Computed values

* monoclinic HfO2 (P2_1/c, No. 14), Li_i-N_O: hybrid DFT (HSE06) (remark: some electrons of N_O–Li_i(-2) may be the host's own; some electrons of Li_i(-1) may be the host's own) binding energy (positive if they attract) (Fermi level at the conduction band's bottom) -0.04 eV